Simulation summary

formula  case  method  remark  result
amorphous phase of In-Ga-Zn-O with 3:1:1 cation stoichiometry  Zn atom (neighbours O at 1.97, 2.00 and 2.00 Å; H at 1.76 Å; nearest metal In at 3.08 Å; 1.76 Å from the defect) at an O vacancy holding two H (charge +2; as one H on metal and a hydroxyl; the missing O was bonded to 1 In and 3 Zn; nearest metals In at 2.0 Å, Zn at 2.1 Å, Zn at 2.3 Å, Zn at 2.8 Å and Zn at 3.1 Å)  r2SCAN ΔSCF  not checked against measurements; a learned potential made the glass; without the cell's charged background, about 0.2 eV higher per unit of positive charge  core-level Zn 2p binding-energy shift (relative to its element's mean in the defect-free film) 0.57 eV
amorphous Si3N4 with surface densities of 4.3 NH2 and 4.3 NH per nm²  methanethiol adsorbed, lateral cell area: 1.16 nm²  transition-state theory on optB88-vdW//r2SCAN+rVV10  not checked against measurements; one patch of a glass that a learned potential made; the slab has a lower form  Arrhenius activation energy of molecular desorption (250 °C) 0.57 eV; log10 of the rate constant of molecular desorption in s⁻¹ (150 °C) 9.2; log10 of the rate constant of molecular desorption in s⁻¹ (250 °C) 10.5; log10 of the rate constant of molecular desorption in s⁻¹ (350 °C) 11.3; log10 of the rate constant of molecular desorption in s⁻¹ (450 °C) 12.0
one P atom replacing one Si atom 5.1 Å under the Si-terminated (011) face of PtSi  unit cell with b < a < c  RPBE on rescaled rev-vdW-DF2 geometries  the same calculation in rev-vdW-DF2 missed its lab check on pure metals  substitution energy (P taken from gaseous PH3 minus 3/2 H2, Si returned to solid Si) 1.12 eV
gaseous Se(SiMe3)F  name: fluoro(trimethylsilyl)selenium  binary-encounter-Bethe (BEB) theory on Hartree-Fock orbitals with an ωB97M-V threshold  not checked against measurements  total electron-impact ionization cross section at 10 eV 0.270 Å²; total electron-impact ionization cross section at 12 eV 0.831 Å²; total electron-impact ionization cross section at 15 eV 2.20 Å²; total electron-impact ionization cross section at 20 eV 5.74 Å²; total electron-impact ionization cross section at 30 eV 11.0 Å²; total electron-impact ionization cross section at 50 eV 15.3 Å²